formula  symmetry  case  method  remark  result
Rb2KCu3Cl6  C2/m  -  r2SCAN  -  highest zone-centre vibration of the computed cell 413.9 cm⁻¹; energy of mixing from KCuCl2 and RbCuCl2 in the R-3m structure 0.433 meV/atom
NiAs-type PtPb  -  -  MACE-MPA-0 (machine-learned potential)  -  highest zone-centre vibration of the computed cell 135.9 cm⁻¹
ordered K1.5Na0.5HOCl  Pm  -  PBEsol  -  highest zone-centre vibration of the computed cell 3650 cm⁻¹; energy of mixing from K2HOCl and Na2HOCl in the P21/m structure 10.35 meV/atom
ordered Cs0.5K0.5HO  P1  -  PBEsol  -  highest zone-centre vibration of the computed cell 3280 cm⁻¹
Ba2SrCaO8  Immm  -  PBEsol  -  highest zone-centre vibration of the computed cell 931.4 cm⁻¹
Cu4Ag  C2/m  -  EAM (force field)  -  highest zone-centre vibration of the computed cell 247.5 cm⁻¹
LaBiAl2O6  I4mm  -  PBEsol  -  highest zone-centre vibration of the computed cell 770.3 cm⁻¹
FeF4  Cmmm  +1.5% uniaxial strain along [100], other dimensions held  r²SCAN+rVV10  not the ground state  highest zone-centre vibration of the computed cell 793.1 cm⁻¹; largest spin moment on one atom 3.190 μB; energy relative to the unstrained cell 0.223 meV/atom; uniaxial stress, positive in tension 0.278 GPa
PbS2  Pnnm  -  PET-OMat-S (machine-learned potential)  -  highest zone-centre vibration of the computed cell 469.9 cm⁻¹
ZrTi3Ta4Si4  I4mm  -  PET-OMat-S (machine-learned potential)  -  highest zone-centre vibration of the computed cell 390.0 cm⁻¹; energy of mixing from ZrTaSi and TiTaSi in the P4/nmm structure 11.53 meV/atom
RbTlAu2Te2  C2/m  -  PET-MAD-S 1.6 (machine-learned potential)  -  highest zone-centre vibration of the computed cell 149.9 cm⁻¹
ordered Hg0.25Mg0.75S0.25Te0.75  Amm2  -  r2SCAN  -  highest zone-centre vibration of the computed cell 322.0 cm⁻¹
Cs2CaZnAs2  P-4m2  -  r2SCAN  -  highest zone-centre vibration of the computed cell 252.3 cm⁻¹
SnPtS3Te  Pm  -  r²SCAN+D3(BJ)  -  highest zone-centre vibration of the computed cell 330.1 cm⁻¹
HfSe2 (hafnium diselenide)  Fddd  -  PBEsol  -  highest zone-centre vibration of the computed cell 240.4 cm⁻¹
VCrPt4  Pmmm  -  MACE-MPA-0 (machine-learned potential)  -  highest zone-centre vibration of the computed cell 223.1 cm⁻¹
BiPS  P1  -  PET-MAD-S 1.6+D3(BJ) (machine-learned potential)  doubtful: the cells may differ in a second way, such as a distortion that only some of them made, so their differences needn't come from the stated change  highest zone-centre vibration of the computed cell 446.6 cm⁻¹
VGa  P21/m  -  PBEsol  doubtful: the cells may differ in a second way, such as a distortion that only some of them made, so their differences needn't come from the stated change  highest zone-centre vibration of the computed cell 313.6 cm⁻¹
Tl2S (thallium(I) sulfide)  P-3m1  -  PET-MAD-S 1.6 (machine-learned potential)  -  highest zone-centre vibration of the computed cell 202.5 cm⁻¹
GeO2 (germania)  I-42d  -  r²SCAN+D3(BJ)  -  highest zone-centre vibration of the computed cell 940.7 cm⁻¹
CsBiS2  R3m  -  r2SCAN  -  highest zone-centre vibration of the computed cell 252.1 cm⁻¹
MgInI2Cl  P4/mmm  -  PBEsol  -  highest zone-centre vibration of the computed cell 374.9 cm⁻¹
RbCuZnSe2  Cmme  -  HSE06  -  highest zone-centre vibration of the computed cell 301.5 cm⁻¹
NbWMoFe  Imm2  -  SevenNet-0 (machine-learned potential)  -  highest zone-centre vibration of the computed cell 231.8 cm⁻¹